Calculated properties

Q: What does PBEsol on r2SCAN+rVV10 geometries give for an antipolar o-ZrO2 (010) film (Pbca, freestanding, 6 cation layers thick) (Miller indices referred to a 10.1 × 5.3 × 5.1 Å cell, 5 H2O adsorbed per 51 Å² surface cell on each side) (remark: the same calculation in r2SCAN+rVV10 missed its lab check; the bare film is only metastable)?
A: The binding energy per adsorbed H2O relative to the pristine film (negative for favorable binding) is -1.202 eV.

Q: What does CCSD(T)//ωB97X-D3(BJ) give for gaseous Co(CO)(NO)(NCMe) (name: (acetonitrile)(carbonyl)(nitrosyl)cobalt) (remark: not checked against measurements)?
A: The vertical IP is 6.69 eV, the adiabatic ionization energy (AIE) is 6.53 eV and the vertical electron detachment energy of the rearranged anion is 2.02 eV.

Task: estimate the r2SCAN ΔSCF on r2SCAN+rVV10 geometries result for a C atom (in C2H6Al; bonded to 2 H, C and Al) of the adsorbed product of the step O-AlEt2* → O-AlHEt* + CH2=CH2 (earlier: AlEt3 monomer binds at O-H and loses Et as C2H6) on α-cristobalite SiO2(101) with 4.9 single silanols per nm² (coverage 0.61 per nm²) (remark: its lab check passed, but had no case like this; the product may have lower forms).
Answer: C 1s core-level binding energy (CLBE, from the surface's pre-adsorption vacuum level, aligned to one measured peak) 288.86 eV

Q: What does r2SCAN meta-GGA give for an O atom (bonded to 2 Ga and 2 Zn; to 2 Ga and 1 Zn without the defect; 3.45 Å from the defect) at an O vacancy holding one H (charge +1; as H on metal; the missing O was bonded to 2 Ga and 2 Zn; nearest metals Ga at 1.8 Å, Ga at 1.9 Å, Zn at 2.5 Å, Zn at 2.7 Å and Zn at 3.3 Å) in amorphous InGaZnO_x (In/Ga/Zn molar ratio 1/1/4) (remark: not checked against measurements; a learned potential made the glass; includes a lasting rearrangement of the glass; without the cell's charged background, about 0.2 eV higher per unit of positive charge; with the core hole its sign may differ)?
A: The initial-state ΔBE(O 1s) vs. the O mean in the defect-free film is 0.44 eV and the initial-state contribution to the O 1s binding energy shift, referenced to the same atom with no defect present is 0.06 eV.

Task: estimate the HSE06 on r2SCAN+rVV10 geometries result for AbbA BaaB AccA CaaC-stacked 4-layer GaS (registry given bottom first, anions in caps) (remark: not checked against measurements).
Answer: theoretical energy gap 2.55 eV

Q: What does HSE06 hybrid DFT give for a vacancy of Si next to interstitial H in 4H-SiC [P63mc] (on the hexagonal site of Si, net spin 1 μB at charge 0 and 2 μB at charge -1) (remark: may be a broken-symmetry spin state; the spin is unsure; such energies were too low in their lab check)?
A: The Eem for electron capture at q = 0 (vertical, if radiative) is 1.42 eV, the vertical electron photoionization energy of the defect in charge state -1 is 1.96 eV, the vertical emission energy for radiative hole capture at charge state -1 is 1.18 eV and the vertical excitation energy from the VBM to the defect level, initial charge state 0 is 1.72 eV.

Q: What does r2SCAN on HSE06 geometries give for Mg incorporated on the Ti sublattice complexed with a vacancy on the O sublattice in rutile titania [P42/mnm] (charge +1, spin 1/2, about C1 symmetry, nucleus: O with 3 Ti at 1.92 to 2.10 Å, 2.59 Å from the atom with the most spin) (remark: this charge is never the stable one; in a test radical the isotropic part was over 25% off the all-electron value)?
A: The isotropic hyperfine interaction with the oxygen-17 nucleus is -13.1 MHz and the axial component of the ¹⁷O hyperfine tensor, (A∥ − A_iso)/2 is -10.9 MHz.

Q: What does HISS give for Au incorporated on the Zn sublattice in sphalerite (zinc sulphide) (total magnetization (μB): 2 for q = +1, 1 for q = 0) (remark: from an extrapolated curve; such barriers missed their lab check, and real ones can be far lower)?
A: The classical barrier to hole trapping by the defect in charge state 0, from configuration-coordinate curves is 0.01 eV.

Task: estimate the PBEsol on HSE06 geometries result for C incorporated on the O sublattice complexed with Mg incorporated on the Hf sublattice in ferroelectric orthorhombic hafnia (charge +1, spin 1/2, on the O site with 3 Hf at a mean 2.10 Å, about C1 symmetry, nucleus: C with 2 O at 1.39 to 1.41 Å, 1 Mg at 2.22 Å and 1 Hf at 2.26 Å, part of the defect and with the most spin) (remark: the electron may be partly the host's own).
Answer: ¹³C Fermi contact term a 45.9 MHz, dipolar ¹³C hyperfine coupling constant T (A∥ = a_iso + 2T) 53.6 MHz and site spin magnetisation (Voronoi-cell integration) 0.506 electrons

Q: What does r2SCAN+rVV10 give for an O atom (in C5MoO5; bonded to C and Mo) of reacted Mo(CO)6 (split into C5MoO5 (on Ni) and CO (on Ni)) on clean Ni(111) (adsorbate coverage of 1.20 per nm²) (remark: other products may be lower)?
A: The interatomic distance between bonded O and C atoms is 1.22 angstrom, the interatomic distance between bonded O and Mo atoms is 2.29 angstrom and the height along the surface normal, measured from the adsorbate-free slab's topmost heavy atom is 2.5 angstrom.

Q: What does HSE06 on r2SCAN geometries give for an O atom (bonded to 4 Zn; 3.48 Å from the defect) at interstitial H (charge +1; as a hydroxyl; nearest metals Zn at 2.5 Å, Zn at 2.5 Å, Zn at 2.6 Å, Zn at 2.8 Å and Zn at 2.9 Å) in amorphous gallium zinc oxide with an atomic Ga:Zn ratio of 1:5 (remark: such values missed their lab check; a learned potential made the glass; includes a lasting rearrangement of the glass)?
A: The ¹⁷O NMR quadrupolar coupling parameter C_Q is 2.32 MHz.

Task: estimate the harmonic transition-state theory on RPBE//rev-vdW-DF2 result for the reaction MoOCl3* → MoOCl2* + Cl* on Mo(110) precovered with 14.3 Zn per nm² (1.12 nm² cell) (remark: may be too fast, as any rise to the separated fragments isn't counted).
Answer: log10(kf/s⁻¹) at 200 °C 9.7, log10(kf/s⁻¹) at 300 °C 10.3, log10(kf/s⁻¹) at 400 °C 10.6 and log10 γ at 300 °C, γ = reaction probability per gas-surface collision -5.0

Q: What does HSE06 on r2SCAN geometries give for an In atom (bonded to 5 O at 2.05 to 2.38 Å) in amorphous indium zinc oxide with an atomic In:Zn ratio of 5:1 (non-defective cell, melt-quench realization 7) (remark: such values missed their lab check, which had only other elements; a learned potential made the glass)?
A: The quadrupole coupling constant C_Q of ¹¹⁵In is -219 MHz.

Task: estimate the r2SCAN on HSE06 geometries result for Ga incorporated on the Sn sublattice complexed with In incorporated on the Sn sublattice in rutile stannic oxide [P42/mnm] (charge -1, spin 1/2, about Cs symmetry, nucleus: Sn with 6 O at 2.06 to 2.08 Å, 4.79 Å from the atom with the most spin, mean of 2 alike).
Answer: site spin magnetisation (Voronoi-cell integration) 0.000 electrons

Task: estimate the DD-r2SCAN result for Sb incorporated on the La sublattice in hexagonal lanthana (total magnetization (μB): 1 for q = +1, 0 for q = 0) (remark: one charge is never the lowest (negative U); such values missed their lab check).
Answer: E(q = +1, Req of q = 0) − E(q = +1, Req of q = +1) 1.17 eV, Huang-Rhys parameter for charge state +1, from the relaxed geometry of charge state 0 31, ħω_eff, charge state q = +1, along the +1/0 configuration coordinate 33 meV, E(q = 0, Req of q = +1) − E(q = 0, Req of q = 0) 1.29 eV, Huang-Rhys parameter for charge state 0, from the relaxed geometry of charge state +1 35 and ħω_eff, charge state q = 0, along the +1/0 configuration coordinate 33 meV

Task: estimate the G0W0@ωB97X-D3(BJ)//ωB97X-D3(BJ) result for gaseous AlMe2(OSiH3) (name: dimethyl(siloxo)aluminium).
Answer: negative of the energy of occupied level 1 relative to vacuum, counted from the highest, degenerate levels grouped 10.3 eV